At the rVV10 level, MgO4 (P2/m, monoclinic) shows an average distance from the Mg site to its 10 nearest neighbors of 2.273 angstrom.